Computed values

formula  symmetry  case  method  remark  result
ZrRhAg2  I4/mmm  (100) surface, 5.7 Å film  DFT-PBEsol  -  near-Fermi-level density of states (DOS, window half-width ≈ 0.2 eV) 0.685 states/eV per atom
In2 Sn1 Sr1 Zn1 (100) surface  I4mm  9.5 Å thick film  DFT-HSE06  doubtful: it includes the strain energy of another functional's geometry  E_surf 0.5 J m-2
C3 Hf6 N2 O1  P-1  neutral V_Hf center (next to 3 C and 3 N), simulation box of 36 atoms  DFT-HSE06  -  near-Fermi-level density of states (DOS, window half-width ≈ 0.4 eV) 0.174 states/eV per atom
ScTi5Co6  Immm  neutral Co-on-Ti antisite (site 2 of 3), 24-atom cell  DFT-PBEsol  -  near-Fermi-level density of states (DOS, window half-width ≈ 0.4 eV) 0.918 states/eV per atom; cell spin magnetic moment 0.000 Bohr magnetons; largest single-site spin moment (m_max) 0.000 Bohr magnetons
MoCoNi2Si5  I-4m2  Ti substituting for Mo, 1 in 5  DFT-r2SCAN  -  lattice parameter a 3.774 Å; lattice constant c 16.81 Å; average bond length at the dopant site (10 nearest neighbors) 2.603 Å; relative variation of the volume per atom 0.023 %
Nb1 O4 V1 (110) surface  C2/m  7.3 Å thick film  DFT-r2SCAN  -  E_surf 0.8 J m-2
Cr1 Fe2 Rh1 (100) surface  I4/mmm  5.4 Å thick film  PBEsol+DMFT  -  maximum long-time d-shell magnetic moment in the paramagnetic phase 3.913 Bohr magnetons; maximum instantaneous local moment of a d shell 4.086 Bohr magnetons
La2 Y3 (11-20) surface  R-3m  3.6 Å thick film  HSE12  doubtful: the cells may differ in a second way, such as a distortion that only some of them made, so their differences needn't come from the stated change  near-Fermi-level density of states (DOS, window half-width ≈ 0.2 eV) 1.886 states/eV per atom
rock salt CdS  Fm-3m  vanadium on the Cd site, 12.5% V substitution  PBEsol+U  -  cell spin magnetic moment 2.938 Bohr magnetons; largest single-site spin moment (m_max) 2.651 Bohr magnetons
Co4 Mo1 Rh2 W1  Amm2  neutral Co_W center, 32-atom cell, chemical potentials of the pure elements  SevenNet-l3i5 (machine-learned potential)  -  defect formation enthalpy ΔH_f 0.7 eV
Fe1 Mn1 O6 Sr2  P4/mmm  neutral V_Sr center, simulation box of 40 atoms  OFR2  -  near-Fermi-level density of states (DOS, window half-width ≈ 0.4 eV) 0.367 states/eV per atom; DOS spin polarization near E_F 23.87 %; cell spin magnetic moment 26.1 Bohr magnetons; largest single-site spin moment (m_max) 2.734 Bohr magnetons
merenskyite (PdTe2)  -  Cd_Pd center, 11.1% Cd substitution  DFT-PBEsol  -  near-Fermi-level density of states (DOS, window half-width ≈ 0.4 eV) 0.499 states/eV per atom